According to PBEsol, AlCuNi6 in P4/mmm, no. 123 (+5.4% shear strain between [001] and [110]) has a magnetic moment of 0.25 Bohr magnetons per atom.